PET-OMat-S (machine-learned potential) run on Ta₂WN₃ in P6̄2c finished: elastic constant C44 = 175.0 GPa, Poisson's ratio (Hill average) = 0.291, longitudinal speed of sound in a polycrystal = 6.085 km/s, transverse speed of sound in a polycrystal = 3.304 km/s, elastic Debye temperature = 488.3 K
DFT (PBEsol) run on LaYRuPd in F4̄3m finished: elastic constant C44 = 21.57 GPa, Drude plasma energy (mean over directions) = 3.438 eV, resistivity times mean free path, ρλ (mean over directions) = 16.35 10⁻¹⁶ Ω m², Poisson's ratio (Hill average) = 0.394, longitudinal speed of sound in a polycrystal = 3.933 km/s, transverse speed of sound in a polycrystal = 1.644 km/s
PET-OMat-S (machine-learned potential) run on GaAl4Sb2As3 in R3m finished: elastic constant C44 = 29.62 GPa, Poisson's ratio (Hill average) = 0.254, Vickers hardness (empirical estimate) = 4.935 GPa, longitudinal speed of sound in a polycrystal = 4.920 km/s, transverse speed of sound in a polycrystal = 2.826 km/s, elastic Debye temperature = 314.6 K
SevenNet-0 (machine-learned potential) run on CdAgCl₃ in P3̄1m finished: elastic constant C44 = 1.18 GPa, Poisson's ratio (Hill average) = 0.374
SevenNet-l3i5 (machine-learned potential) run on Sc₂OS in R3̄m finished: elastic constant C44 = 91.17 GPa, Poisson's ratio (Hill average) = 0.248, longitudinal speed of sound in a polycrystal = 7.280 km/s, transverse speed of sound in a polycrystal = 4.212 km/s, elastic Debye temperature = 577.7 K
PET-OMAD-S (machine-learned potential) run on V₂Ag₃Zn in P4/mmm (remark: not the ground state) finished: elastic constant C44 = 74.81 GPa, Poisson's ratio (Hill average) = 0.386, longitudinal speed of sound in a polycrystal = 4.540 km/s, transverse speed of sound in a polycrystal = 1.955 km/s, elastic Debye temperature = 267.6 K
DFT (PBEsol) run on Al₂B₆N₅P₃ in P3m1 finished: elastic constant C44 = 114.7 GPa, Poisson's ratio (Hill average) = 0.232, longitudinal speed of sound in a polycrystal = 11.15 km/s, transverse speed of sound in a polycrystal = 6.587 km/s, elastic Debye temperature = 1035 K
PET-OMat-S (machine-learned potential) run on CoFe₈ in I4/mmm finished: elastic constant C44 = 165.9 GPa, Poisson's ratio (Hill average) = 0.013, longitudinal speed of sound in a polycrystal = 4.240 km/s, transverse speed of sound in a polycrystal = 2.978 km/s, elastic Debye temperature = 437.4 K